Compound, Space group, Functional, Mass density [g/cm^3], E_coh [eV/atom], DOS at the Fermi level [per eV per atom]
molybdenum nitride (Mo₃N₄), P4/mmm, r²SCAN, 7.40, 5.47, 0.46